Crystal  Method  Remark  0 K thermochemical limit for the reaction [eV]
gas-phase DEA reaction MoHCl2 + e⁻ → MoHCl⁻ + Cl  ωB97M-V//ωB97X-D3(BJ)  not checked against measurements  2.19